Q: What does r2SCAN ΔSCF on r2SCAN+rVV10 geometries give for a surface Ta atom (bonded to 5 N, and to O of the adsorbate; 0.6 Å below the adsorbate-free surface's top heavy atom) beside intact adsorbed H2O2 on bare cubic TaN(100), distorted (coverage 0.65 per nm²) (remark: its lab check passed, but had no case like this; the thin slab distorts; the surface is metastable, as it has a lower form; the slab is probably too thin, so it may be 0.4 eV off; its calibration, in a metal, may not carry over; at best metastable, as a reacted form is lower)?
A: The core-level Ta 4f7/2 binding energy (from the Fermi level, calibrated to one measured line) is 23.88 eV.